First-principles data

Task: estimate the DD-r2SCAN result for a tungsten atom occupying a zirconium lattice site in baddeleyite (ZrO2) (overall spin moment 0 μB when the defect charge is +2, 1 μB when it is +1) (remark: the host also self-traps holes; such values missed their lab check).
Answer: emission linewidth at 0 K for hole capture by the +1 charge state 0.55 eV

Task: estimate the HSE06 result for the complex formed by a lattice vacancy and the fluorine interstitial in Si (overall spin moment 0 μB when the defect charge is +1, 1 μB when it is 0) (remark: such values missed their lab check).
Answer: emission linewidth at 0 K for hole capture by the 0 charge state 0.06 eV

Q: What does HSE06 give for a phosphorus atom occupying a hafnium lattice site in monoclinic HfO2 (space group P21/c) (overall spin moment 1 μB when the defect charge is 0, 0 μB when it is -1) (remark: one charge is never the lowest (negative U); the host also self-traps holes; such values missed their lab check)?
A: The emission linewidth at 0 K for hole capture by the -1 charge state is 0.56 eV.

Task: estimate the HSE06 result for the iridium interstitial in 4H-SiC (space group P63mc) (overall spin moment 1 μB when the defect charge is 0, 0 μB when it is -1) (remark: such values missed their lab check).
Answer: PL FWHM (0 K, electron capture, initial charge 0) 0.34 eV and emission linewidth at 0 K for hole capture by the -1 charge state 0.31 eV

Task: estimate the r²SCAN result for a silicon atom occupying a nitrogen lattice site in GaN (spin state with total moment 1 μB for defect charge +4 and 0 μB for defect charge +3, metastable form of the defect at charge +4) (remark: it has rearranged away from the named sites; one charge is never the lowest (negative U); the same atoms are lower as another defect; an unsure charge correction; such values missed their lab check).
Answer: PL FWHM (0 K, electron capture, initial charge +4) 0.37 eV

Q: What does DD-r2SCAN give for the complex formed by a silicon-on-nitrogen antisite and a vacancy on the nitrogen sublattice in β-Si3N4 (N sites: CN = 3 to Si, d_avg = 1.73 Å, and CN = 3 to Si, d_avg = 1.74 Å, M = 1 μB (q = +1), 0 μB (q = 0), metastable at q = 0) (remark: such values missed their lab check)?
A: The PL FWHM (0 K, electron capture, initial charge +1) is 0.61 eV and the emission linewidth at 0 K for hole capture by the 0 charge state is 0.60 eV.

Q: What does HISS give for a bromine atom occupying an oxygen lattice site in α-quartz SiO2 (overall spin moment 1 μB when the defect charge is 0, 0 μB when it is -1) (remark: such values missed their lab check)?
A: The emission linewidth at 0 K for hole capture by the -1 charge state is 0.68 eV.

Task: estimate the r²SCAN result for a carbon atom occupying a nitrogen lattice site in AlN (overall spin moment 0 μB when the defect charge is +3, 1 μB when it is +2) (remark: one charge is never the lowest (negative U); the spin is unsure; one charge would lose its carrier to a band; such values missed their lab check).
Answer: PL FWHM (0 K, electron capture, initial charge +3) 0.64 eV

Q: What does HSE06 give for Au on In's site in zinc-blende InP (space group F-43m) (net spin 3 μB at charge +1 and 2 μB at charge 0) (remark: the spin is unsure; such values missed their lab check)?
A: The PL FWHM (0 K, electron capture, initial charge +1) is 0.12 eV.

Task: estimate the DD-r2SCAN result for a lattice vacancy in Ge (spin state with total moment 1 μB for defect charge -1 and 2 μB for defect charge -2, metastable form of the defect at charge -1) (remark: the spin is unsure; depends on the cell's size; such values missed their lab check).
Answer: PL FWHM (0 K, electron capture, initial charge -1) 0.04 eV

Q: What does r²SCAN give for the complex formed by a vacancy on the gallium sublattice and the hydrogen interstitial in InGaZnO4 (space group P2/m) (no cation disorder, net spin moment per supercell 1 μB in charge state -1 and 0 μB in charge state -2) (remark: one charge is never the lowest (negative U); such values missed their lab check)?
A: The PL FWHM (0 K, electron capture, initial charge -1) is 0.36 eV.

Task: estimate the HSE06 result for a copper atom occupying an indium lattice site in bixbyite In2O3 (space group Ia-3) (6-fold O-coordinated In site, mean distance 2.18 Å, total magnetic moment 2 μB for q = 0 and 1 μB for q = -1, metastable configuration for q = -1) (remark: the host also self-traps holes; such values missed their lab check).
Answer: emission linewidth at 0 K for hole capture by the -1 charge state 0.43 eV